Computed values

r²SCAN predicts that Sn3S (space group Pmm2) has a reflectance at 589 nm of 54.97 %, a 589 nm refractive index of 2.726, an extinction coefficient κ (λ = 589 nm) of 3.215, a 193 nm refractive index of 0.892 and an extinction coefficient κ (λ = 193 nm) of 2.242.